DFT results

Sn$_{12}$Ge$_{11}$TeO$_{48}$ (P2/m) / B3LYP / volume: 11.1 Å³ per atom